Task: estimate the DFT (r2SCAN) result for Y2CoSn2 in C2/m.
Answer: density of states at the Fermi level 0.42 per eV per atom

Task: estimate the DFT (r2SCAN) result for KMgCoH6 in P312.
Answer: electric field gradient V_zz at K -2.50 ×10²¹ V/m², EFG asymmetry parameter η at the K site 0.00, magnitude of the K quadrupole coupling constant 3.64 MHz, position of the highest-frequency peak in the potassium NQR spectrum 1.82 MHz, electric field gradient V_zz at Mg 3.03 ×10²¹ V/m² and EFG asymmetry parameter η at the Mg site 0.00

Task: estimate the DFT (r2SCAN) result for RaGe7P12 in R-3.
Answer: number of 4s electrons per germanium atom in filled states 1.3, occupied Ge 4s band centre relative to the VBM -9.35 eV, number of 4p electrons per germanium atom in filled states 2.5, occupied Ge 4p band centre relative to the VBM -4.73 eV, number of 3p electrons per phosphorus atom in filled states 3.6 and occupied P 3p band centre relative to the VBM -3.44 eV

Task: estimate the DFT (r2SCAN) result for Ru2PdAl3 in P4/mmm.
Answer: number of 4d electrons per ruthenium atom in filled states 7.7, barycentre of the filled part of the Ru 4d band referenced to the Fermi energy -2.16 eV, number of 4d electrons per palladium atom in filled states 9.3, barycentre of the filled part of the Pd 4d band referenced to the Fermi energy -3.84 eV, number of 3p electrons per aluminum atom in filled states 2.0 and barycentre of the filled part of the Al 3p band referenced to the Fermi energy -3.91 eV

Task: estimate the DFT (r2SCAN) result for Ca2InGaF8 in P2/m.
Answer: magnitude of the In quadrupole coupling constant 160 MHz, position of the highest-frequency peak in the indium NQR spectrum 25.8 MHz, electric field gradient V_zz at Ga 3.92 ×10²¹ V/m², EFG asymmetry parameter η at the Ga site 0.16, magnitude of the Ga quadrupole coupling constant 16.2 MHz and position of the highest-frequency peak in the gallium NQR spectrum 8.15 MHz

Task: estimate the r²SCAN+U result for V4O5F7 in P1.
Answer: calculated minimum direct band gap 1.50 eV

Task: estimate the hybrid DFT (HSE06) result for La2Ni3PtSb4 in P-4m2.
Answer: calculated E_gap 0.00 eV

Task: estimate the r²SCAN+U result for Cu3PtO6 in P1.
Answer: resistivity × MFP, worst axis 354 ×10⁻¹⁶ Ω m²

Q: What does DFT (r2SCAN) give for C1b MnPtSb?
A: The compression modulus is 118 GPa.

Task: estimate the r²SCAN+rVV10 result for C5H4N4O in C2/c.
Answer: CBM effective mass 2.50 m₀

Q: What does DFT (r2SCAN) give for Ni7Pt5 in P2?
A: The elastic tensor component C11 is 344 GPa, the elastic tensor component C12 is 158 GPa, the elastic tensor component C13 is 140 GPa, the elastic tensor component C22 is 354 GPa, the elastic tensor component C23 is 138 GPa and the elastic tensor component C33 is 391 GPa.

Q: What does DFT (r2SCAN) give for YPt6Cu6 in Immm?
A: The average Bader volume per Y atom is 13.6 Å^3, the average Bader volume per Pt atom is 18.3 Å^3 and the average Bader volume per Cu atom is 10.6 Å^3.

Q: What does DFT (r2SCAN) give for TaCrPt2 in P4/mmm?
A: The E_form is -0.52 eV per atom.

Q: What does r²SCAN+rVV10 give for La6FeBi2 in Fm-3m?
A: The calculated E_gap is 0.00 eV.

Q: What does r²SCAN+rVV10 give for CsScCl3 in P63/mmc?
A: The ε′(633 nm) is 2.1 and the imaginary part of the dielectric function at 633 nm is 0.24.

Task: estimate the DFT (r2SCAN) result for MgPd2Au6 in P42/mnm.
Answer: average interband ε₂ between 800 and 2500 nm 37

Task: estimate the DFT (r2SCAN) result for K5NbO4Cl2 in Amm2.
Answer: cell volume per atom 23.1 Å3/atom

Q: What does r²SCAN+rVV10 give for La5ZnTe4 in I4/m?
A: The La 5d partial density of states at the Fermi level per eV per La atom is 0.66, the La 4f partial density of states at the Fermi level per eV per La atom is 0.11, the Zn 3d partial density of states at the Fermi level per eV per Zn atom is 0.008, the Te 5s partial density of states at the Fermi level per eV per Te atom is 0.006 and the Te 5p partial density of states at the Fermi level per eV per Te atom is 0.071.

Q: What does DFT (r2SCAN) give for Ca5Ag in Pnma?
A: The density of states at the Fermi level is 0.99 per eV per atom.

Task: estimate the r²SCAN+U result for BaSm2CuO5 in Pnma.
Answer: average Bader volume per Ba atom 23.4 Å^3, average Bader volume per Sm atom 14.7 Å^3, average Bader volume per Cu atom 10.0 Å^3 and average Bader volume per O atom 13.4 Å^3

Q: What does DFT (r2SCAN) give for SrPdCuSn2 in I-4m2?
A: The magnitude of the Pd quadrupole coupling constant is 16.3 MHz, the position of the highest-frequency peak in the palladium NQR spectrum is 4.89 MHz, the electric field gradient V_zz at Cu is 0.17 ×10²¹ V/m², the EFG asymmetry parameter η at the Cu site is 0.00, the magnitude of the Cu quadrupole coupling constant is 0.900 MHz and the position of the highest-frequency peak in the copper NQR spectrum is 0.450 MHz.

Q: What does DFT (r2SCAN) give for CoZnGe in P4/nmm?
A: The elastic shear modulus is 60.6 GPa, the elastic modulus (E) is 158 GPa, the ν is 0.30, the volumetric mass density is 7.96 g/cm³, the bulk modulus is 133 GPa and the A^U is 0.46.

Q: What does DFT (r2SCAN) give for C3H5LiO4 in P21/c?
A: The band gap E_g neglecting spin-orbit coupling (r2SCAN) is 5.52 eV.

Q: What does r²SCAN+rVV10 give for Rb2NaNpSe4 in P2/m?
A: The magnetization M is 0.00 μB/atom.